Computed values

- Zr₆NO (R3̄), neutral Zr vacancy, 32-atom cell, from the pure elements: BLYP (remark: doubtful: it includes the strain energy of another functional's geometry) formation energy 2.5 eV
- CsSnF₂Br (Cm), (0 1 0) slab, 7.1 Å film: HSE06 hybrid DFT ionization energy 6.2 eV